Calculated properties

Hf5TaC4 [C2/m] by DFT (r2SCAN) => shear modulus 73 GPa, Young's modulus 195 GPa
MgCdO2 [Pna21] by DFT (r2SCAN) => shear modulus 32 GPa, Young's modulus 88 GPa